Calculated properties

Within r²SCAN+U, Fe2TeO6 (space group P42/mnm) is found to have a n(O 2p) per atom summed over filled states of 5.1 and a mean energy of the filled oxygen 2p states measured from the valence band edge of -2.87 eV.

Within DFT-r2SCAN, Ti2IrGa (space group Cmmm) is found to have a n(Ti 3d) per atom summed over filled states of 2.9, a Ti 3d-band center vs. E_F (occupied states) of -2.00 eV, a n(Ir 5d) per atom summed over filled states of 7.9, an Ir 5d-band center vs. E_F (occupied states) of -3.31 eV, a n(Ga 4s) per atom summed over filled states of 1.2 and a Ga 4s-band center vs. E_F (occupied states) of -7.19 eV.

Within DFT-r2SCAN, Na2LiIrH6 (space group P-3m1) is found to have a n(Ir 5d) per atom summed over filled states of 8.2, a mean energy of the filled iridium 5d states measured from the valence band edge of -1.11 eV, a n(H 1s) per atom summed over filled states of 1.3 and a mean energy of the filled hydrogen 1s states measured from the valence band edge of -2.28 eV.

Within DFT-r2SCAN, Pd5Pt5In2 (space group C2/m) is found to have a n(In 5p) per atom summed over filled states of 2.0 and an In 5p-band center vs. E_F (occupied states) of -4.08 eV.

Within r²SCAN+rVV10, BaAu2BiAs (space group P21/m) is found to have a n(Ba 5p) per atom summed over filled states of 6.0, a Ba 5p-band center vs. E_F (occupied states) of -13.82 eV, a n(Au 5d) per atom summed over filled states of 9.7, an Au 5d-band center vs. E_F (occupied states) of -4.70 eV, a n(Bi 6s) per atom summed over filled states of 1.9 and a Bi 6s-band center vs. E_F (occupied states) of -11.02 eV.

Within r²SCAN+rVV10, Ba6AsN2Br3 (space group C2/m) is found to have a n(N 2p) per atom summed over filled states of 4.8, a mean energy of the filled nitrogen 2p states measured from the valence band edge of -0.41 eV, a n(Br 4p) per atom summed over filled states of 5.7 and a mean energy of the filled bromine 4p states measured from the valence band edge of -4.10 eV.

Within r²SCAN+U, CaV2O4 (space group R3m) is found to have a n(V 3d) per atom summed over filled states of 3.1, a mean energy of the filled vanadium 3d states measured from the valence band edge of -2.45 eV, a n(O 2p) per atom summed over filled states of 5.1 and a mean energy of the filled oxygen 2p states measured from the valence band edge of -4.22 eV.

Within r²SCAN+U, Li4CrSbO6 (space group C2) is found to have a n(O 2p) per atom summed over filled states of 5.2 and a mean energy of the filled oxygen 2p states measured from the valence band edge of -2.98 eV.

Y2Co2Ge2C (space group C2/m) was studied in DFT-r2SCAN, where its n(Y 4d) per atom summed over filled states equals 2.1, its n(Co 3d) per atom summed over filled states equals 7.8, its Co 3d-band center vs. E_F (occupied states) equals -2.44 eV, its n(Ge 4s) per atom summed over filled states equals 1.4, its Ge 4s-band center vs. E_F (occupied states) equals -9.23 eV and its n(Ge 4p) per atom summed over filled states equals 3.0.

BaSr3Pt8 (space group R3m) was studied in DFT-r2SCAN, where its n(Ba 5p) per atom summed over filled states equals 5.9, its Ba 5p-band center vs. E_F (occupied states) equals -13.56 eV, its n(Pt 5d) per atom summed over filled states equals 9.2 and its Pt 5d-band center vs. E_F (occupied states) equals -3.17 eV.

ordered Zr2Se2.5S0.5 (space group C2/m) was studied in DFT-r2SCAN, where its n(Zr 4d) per atom summed over filled states equals 3.0, its Zr 4d-band center vs. E_F (occupied states) equals -3.47 eV, its n(Se 4p) per atom summed over filled states equals 4.5, its Se 4p-band center vs. E_F (occupied states) equals -3.39 eV, its n(S 3p) per atom summed over filled states equals 4.4 and its S 3p-band center vs. E_F (occupied states) equals -6.51 eV.

Within r²SCAN+U+rVV10, (NH4)2Cu(PO3F)2·2H2O (space group C2/m) is found to have a n(P 3p) per atom summed over filled states of 1.1, a mean energy of the filled phosphorus 3p states measured from the valence band edge of -5.43 eV, a n(O 2p) per atom summed over filled states of 5.1, a mean energy of the filled oxygen 2p states measured from the valence band edge of -3.29 eV, a n(F 2p) per atom summed over filled states of 5.6 and a mean energy of the filled fluorine 2p states measured from the valence band edge of -5.58 eV.

UB2 (space group P6/mmm) was studied in DFT-r2SCAN, where its n(U 6d) per atom summed over filled states equals 2.6, its U 6d-band center vs. E_F (occupied states) equals -3.60 eV, its n(U 5f) per atom summed over filled states equals 2.9, its U 5f-band center vs. E_F (occupied states) equals -1.03 eV, its n(B 2p) per atom summed over filled states equals 2.2 and its B 2p-band center vs. E_F (occupied states) equals -3.75 eV.

Y3RhPt2GaSn2 (space group Amm2) was studied in DFT-r2SCAN, where its n(Sn 5p) per atom summed over filled states equals 2.8 and its Sn 5p-band center vs. E_F (occupied states) equals -2.98 eV.

Sc4Cr2Si3C3 (space group C2/c) was studied in DFT-r2SCAN, where its n(Sc 3d) per atom summed over filled states equals 1.9, its n(Cr 3d) per atom summed over filled states equals 5.0, its Cr 3d-band center vs. E_F (occupied states) equals -2.39 eV, its n(Si 3p) per atom summed over filled states equals 3.0, its n(C 2p) per atom summed over filled states equals 3.3 and its C 2p-band center vs. E_F (occupied states) equals -2.99 eV.

CaRuRhSi2 (space group I-4m2) was studied in DFT-r2SCAN, where its n(Ru 4d) per atom summed over filled states equals 7.7, its Ru 4d-band center vs. E_F (occupied states) equals -2.54 eV, its n(Rh 4d) per atom summed over filled states equals 8.5, its Rh 4d-band center vs. E_F (occupied states) equals -3.16 eV, its n(Si 3p) per atom summed over filled states equals 2.9 and its Si 3p-band center vs. E_F (occupied states) equals -3.60 eV.

Rb2OsI2Br4 (space group Fmmm) was studied in r²SCAN+rVV10, where its n(Br 4p) per atom summed over filled states equals 5.4 and its mean energy of the filled bromine 4p states measured from the valence band edge equals -2.89 eV.

Ca2AgSn2 (space group C2/m) was studied in DFT-r2SCAN, where its n(Ag 4d) per atom summed over filled states equals 9.8, its Ag 4d-band center vs. E_F (occupied states) equals -5.10 eV, its n(Sn 5s) per atom summed over filled states equals 1.6, its Sn 5s-band center vs. E_F (occupied states) equals -7.30 eV, its n(Sn 5p) per atom summed over filled states equals 3.7 and its Sn 5p-band center vs. E_F (occupied states) equals -2.02 eV.

NbPd14Sb (space group P4/mmm) was studied in DFT-r2SCAN, where its n(Sb 5p) per atom summed over filled states equals 3.1 and its Sb 5p-band center vs. E_F (occupied states) equals -5.03 eV.

Within DFT-r2SCAN, Ba8RhAu2In (space group P2/m) is found to have a n(In 5s) per atom summed over filled states of 1.8, an In 5s-band center vs. E_F (occupied states) of -5.07 eV, a n(In 5p) per atom summed over filled states of 3.2 and an In 5p-band center vs. E_F (occupied states) of -0.83 eV.

Within DFT-r2SCAN, BaNi2Zn (space group Pmma) is found to have a n(Ba 5p) per atom summed over filled states of 6.0, a Ba 5p-band center vs. E_F (occupied states) of -13.87 eV, a n(Ni 3d) per atom summed over filled states of 9.0, a Ni 3d-band center vs. E_F (occupied states) of -1.66 eV, a n(Zn 3d) per atom summed over filled states of 10 and a Zn 3d-band center vs. E_F (occupied states) of -7.37 eV.

CaRh2Sb2 (space group P4/nmm) was studied in DFT-r2SCAN, where its n(Rh 4d) per atom summed over filled states equals 8.6, its Rh 4d-band center vs. E_F (occupied states) equals -2.73 eV, its n(Sb 5s) per atom summed over filled states equals 1.6, its Sb 5s-band center vs. E_F (occupied states) equals -10.24 eV, its n(Sb 5p) per atom summed over filled states equals 3.5 and its Sb 5p-band center vs. E_F (occupied states) equals -3.91 eV.

Sr3Pt2 (space group R-3) was studied in DFT-r2SCAN, where its n(Pt 5d) per atom summed over filled states equals 9.6 and its Pt 5d-band center vs. E_F (occupied states) equals -2.66 eV.

Within DFT-r2SCAN, NbCrMn4 (space group F-43m) is found to have a n(Nb 4d) per atom summed over filled states of 4.5, a Nb 4d-band center vs. E_F (occupied states) of -2.24 eV, a n(Cr 3d) per atom summed over filled states of 4.9, a Cr 3d-band center vs. E_F (occupied states) of -2.20 eV, a n(Mn 3d) per atom summed over filled states of 5.8 and a Mn 3d-band center vs. E_F (occupied states) of -2.61 eV.

Within r²SCAN+rVV10, K5CuO2Se (space group P4/mmm) is found to have a n(Se 4p) per atom summed over filled states of 5.3 and a mean energy of the filled selenium 4p states measured from the valence band edge of -1.51 eV.

Within DFT-r2SCAN, Mn5Si (space group P4/mmm) is found to have a n(Mn 3d) per atom summed over filled states of 5.7, a Mn 3d-band center vs. E_F (occupied states) of -3.04 eV, a n(Si 3p) per atom summed over filled states of 3.0 and a Si 3p-band center vs. E_F (occupied states) of -5.20 eV.

VHP2O7 (space group P21) was studied in r²SCAN+U, where its n(O 2p) per atom summed over filled states equals 5.0 and its mean energy of the filled oxygen 2p states measured from the valence band edge equals -4.93 eV.

Within DFT-r2SCAN, B4TeO8 (space group C2/c) is found to have a n(B 2p) per atom summed over filled states of 1.1, a mean energy of the filled boron 2p states measured from the valence band edge of -6.02 eV, a n(Te 5s) per atom summed over filled states of 1.6, a mean energy of the filled tellurium 5s states measured from the valence band edge of -8.48 eV, a n(Te 5p) per atom summed over filled states of 1.9 and a mean energy of the filled tellurium 5p states measured from the valence band edge of -4.41 eV.

C9H4Cl3IO (space group P-1) was studied in r²SCAN+rVV10, where its n(I 5p) per atom summed over filled states equals 4.7, its mean energy of the filled iodine 5p states measured from the valence band edge equals -2.34 eV, its n(Cl 3p) per atom summed over filled states equals 5.0 and its mean energy of the filled chlorine 3p states measured from the valence band edge equals -3.54 eV.

Within DFT-r2SCAN, Mg3IrIn3 (space group P63/mmc) is found to have a n(Ir 5d) per atom summed over filled states of 8.5, an Ir 5d-band center vs. E_F (occupied states) of -2.71 eV, a n(In 5s) per atom summed over filled states of 1.3, an In 5s-band center vs. E_F (occupied states) of -5.58 eV, a n(In 5p) per atom summed over filled states of 2.4 and an In 5p-band center vs. E_F (occupied states) of -3.20 eV.

Within DFT-r2SCAN, Hf2TaC3 (space group Pnma) is found to have a n(Hf 5d) per atom summed over filled states of 2.8, a n(Ta 5d) per atom summed over filled states of 3.6, a n(C 2p) per atom summed over filled states of 3.4 and a C 2p-band center vs. E_F (occupied states) of -3.86 eV.

Mg8RhZn2 (space group C2/m) was studied in DFT-r2SCAN, where its n(Rh 4d) per atom summed over filled states equals 9.1, its Rh 4d-band center vs. E_F (occupied states) equals -2.11 eV, its n(Zn 3d) per atom summed over filled states equals 10 and its Zn 3d-band center vs. E_F (occupied states) equals -7.52 eV.